Computed values

[r2SCAN+D3(BJ)] B2NSb in Amm2: near-Fermi-level density of states (DOS, window half-width ≈ 0.4 eV) = 0.339 states/eV per atom
[PBE+D3] Ag3Bi2In3 in Pm: near-Fermi-level density of states (DOS, window half-width ≈ 0.2 eV) = 0.390 states/eV per atom